Crystal, Case, Functional, Remark, Result
bare monoclinic ZrO2(-111), "ligand transfer O* + COF2 → O-COF* + F*, which hands F to a top Zr atom (originally bonded to 6 O), 1.33 nm² cell", r2SCAN+rVV10, not checked against measurements, "adsorption energy before reaction (negative if bound) -1.80 eV; reaction energy (from the separated reactants to the product, at the best site found) -3.07 eV"
"Y-O bond breaking by acid hydrolysis (H3O⁺, aqueous) in the Y(OH)2(H2O)-OY(OH)2(H2O) cluster model of Y2O3", "hydrolysis reaction, 3 additional explicit waters, etchant concentration 1 mol/L", ωB97M-V/C-PCM//B3LYP-D4, "this method missed its lab check; the change with temperature is unreliable; the metal has fewer neighbors than in many solids, so may react far more easily than its film; the metal may hold too few waters; ωB97M-V's barriers on metals are below measured ones; forms with a further bridge, which can be much lower, were left out", "log10 of the Eyring rate per bond in s⁻¹ (80 °C, 1 mol/L of etchant) 2.9; log10 of the Eyring rate per bond in s⁻¹ (160 °C, 1 mol/L of etchant) 4.4"
bare Ru(0001) surface, "band of the W-C stretch of C bonded to O, two Ru and W (mixed with the W-C stretch of C bonded to O and W; one mode per cell) at the reacting site after the step W(CO)5* → W(CO)4* + CO* (earlier: W(CO)6 dissociates at its bond to CO), lateral cell size 1.0 nm²", PBEsol, the product may have lower forms, mean length of the stretching bonds 2.045 Å
bixbyite Y2O3, "Co incorporated on the Y sublattice, charge -2, spin 1, on the Y site with 6 O at a mean 2.28 Å, about C1 symmetry, nucleus: O with 1 Co at 2.09 Å and 3 Y at 2.22 to 2.29 Å, 2.09 Å from the atom with the most spin", PBEsol on HSE06 geometries, -, isotropic ¹⁷O hyperfine coupling a -11.0 MHz; axial ¹⁷O hyperfine coupling b (A∥ = a + 2b) -2.63 MHz; quadrupole coupling eQVzz/h of ¹⁷O -2.49 MHz; net spin on the atom (in its Voronoi cell) 0.043 electrons
solid Lu(C2H12B2N)3(thf) (C2H12B2N has SMILES [BH3-][N+]([BH3-])(C)C), "P21/c phase, molecular solid, 4 formula units in each primitive cell", rev-vdW-DF2, this method missed its lab check on differences between like compounds, change in zero-point energy on sublimation -1.7 kJ/mol
B1 MgO, "Ag incorporated on the Mg sublattice, charge +2, spin 1/2, about D4h symmetry, nucleus: Ag with 6 O at 2.02 to 2.17 Å, part of the defect and with the most spin", r2SCAN on HSE06 geometries, -, net spin on the atom (in its Voronoi cell) 0.320 electrons
"adsorbed Al(C2H5)3 splitting into adsorbed Al(C2H5)2 and adsorbed C2H5 on the Al-terminated (110) facet of Al3Ta, precovered with 7.2 CH3 nm⁻²", simulation cell of 1.4 nm² in the surface plane, RPBE//rev-vdW-DF2, "the layer has a lower arrangement that the search missed; only an estimate, as no saddle converged; it binds differently on the clean surface; the clean surface's value is doubtful", "energy of the transition state less that on the clean surface, both relative to the gas 3.52 eV"
excess Rh atom in non-crystalline Na2Si2O5, "for q = +2, averaged over cells with only the lowest-energy site of each counted", r2SCAN, a learned potential made the glass, Bader charge of Rh 0.98 e; net spin moment 1 μB
SiO2 on Si0.75Ge0.25(110) strained to Si, "Si dangling bond (backed by three Si, a centre of the Pb family) near the interface, 0.9 Å into the Si0.75Ge0.25 from interface 1, total charge 0, reaction: Si-H + H2O → Si-OH + H2", HSE06, one path at one site in one model; not checked against measurements, forward barrier 1.54 eV; reverse barrier 1.85 eV; reaction energy (final less initial state) -0.31 eV
a-In–Ga–Zn–O with cation ratio In:Ga:Zn = 2:1:1, "In atom (bonded to 5 O; 3.51 Å from the defect) at an O vacancy holding one H (charge -1; as H on metal; the missing O was bonded to 1 In, 1 Ga and 1 Zn; nearest metals Ga at 1.5 Å, In at 1.8 Å, Zn at 2.1 Å, In at 3.6 Å and In at 3.6 Å)", r2SCAN, "such values missed their lab check, which had only other elements; a learned potential made the glass; it may ionize in a larger cell; metals trap two of the electrons, and in HSE06 such forms are almost never as stable as charge +1", quadrupole coupling C_Q of ¹¹⁵In 176 MHz; field-gradient asymmetry η 0.81
O on C's site with added H near the interface of nitrided SiO2 on the polar faces of 4H-SiC, "0.9 Å inside 4H-SiC at interface 1 with nitrided SiO2 (Si face, (0001))", TASK, one site in one model; shallow levels aren't counted, stable charge with the Fermi level at the VBM of 4H-SiC 3 e; stable charge with the Fermi level at the CBM of 4H-SiC -1 e
pristine Rh(111), "Ti atom (bonded to 4 I, and to 4 Rh of the surface) of intact adsorbed TiI4, areal coverage of 1.01 per square nanometer", r2SCAN+rVV10, "partly dissociated, with a bond stretched by over 18%; at best metastable, as a reacted form is lower", shortest bond length Ti-I 2.93 Å; longest bond length Ti-I 3.21 Å; shortest bond length Ti-Rh (to the surface) 2.18 Å; longest bond length Ti-Rh (to the surface) 3.13 Å; height above the adsorbate-free surface's top heavy atom 1.8 Å